DFT results

At the r²SCAN level, Ca-site Te in orthorhombic dicalcium cuprate in #71 (substituted fraction x = 1/10) shows an average DOS within approximately ±0.4 eV of the Fermi level of 0.219 states/eV per atom.
According to GGA-PBEsol, the (001) face of monoclinic NaFeGe2O6 in #15 (thickness t = 5.3 Å) (remark: not the ground state) has a calculated energy band gap of 0.37 eV.
According to r²SCAN, orthorhombic Pt2NiCu5 in #47 has a lattice parameter a of 3.657 angstrom, a unit cell dimension b of 3.694 angstrom and a c lattice constant of 7.319 angstrom.
At the HSE06 level, InGa3Al4Sb7As in P1 shows an alloy formation enthalpy from the C2 parent compounds InGa3Al4As8 and InGa3Al4Sb8 of 9.485 meV per atom.
According to MS1, rhombohedral Hf2CSn in #166 has an average DOS within approximately ±0.4 eV of the Fermi level of 0.444 states/eV per atom.
According to r²SCAN+rVV10, a neutral Pd vacancy (site 3 of 3) in Mg6Pd5Sn in C2/m (24-atom cell, from the pure elements) (remark: doubtful: it includes the strain energy of another functional's geometry) has an E_f of 1.46 eV.
At the HSEsol level, a neutral Pd vacancy (site 4 of 4) in orthorhombic TiMoPd6 in #25 (calculated in a cell of 32 atoms) shows an average DOS within approximately ±0.4 eV of the Fermi level of 0.514 states/eV per atom.
At the PET-OMat-S (machine-learned potential) level, the (100) surface of InAl2AsSb2 in Imm2 (10.8 Å film) shows a surface energy of 0.50 J/m^2.
At the optPBE-vdW level, the (110) surface of Rb2KOCl in Cmcm (15.8 Å film) (remark: doubtful: it includes the strain energy of another functional's geometry) shows a surface energy of 0.36 J/m^2.
According to r²SCAN, the (101) surface of SrNi2Ge2 in I4/mmm (7.6 Å film) has an average distance from each atom to its closest neighbor of 2.428 angstrom, a film thickness (nucleus to nucleus) of 6.476 angstrom and a minimum nearest-neighbour distance of 2.261 angstrom.
According to r²SCAN, the (100) face of tetragonal Ir8Ni in #139 (thickness t = 8.1 Å) has an average distance from each atom to its closest neighbor of 2.581 angstrom, a film thickness (nucleus to nucleus) of 6.582 angstrom and a minimum nearest-neighbour distance of 2.553 angstrom.
According to r²SCAN, triclinic ordered Hf2.5Ti1.5Ru in #1 has a V/N of 18.5 Å^3/atom.